First-principles data

HSE06 hybrid DFT gives fluorine substituting for oxygen in amorphous InGaZnO4 generated with a cooling rate of 3 K/ps (at an O site originally bonded to Ga at 1.89 Å, Ga at 1.89 Å, Ga at 1.92 Å) (remark: a learned potential made the glass; not checked against measurements; one site in one model; includes a lasting rearrangement of the glass) a Fermi level, counted upwards from the conduction band minimum, at which the ion takes two electrons and parts into a neutral O vacancy and a distant ion (charge +1) of 0.95 eV.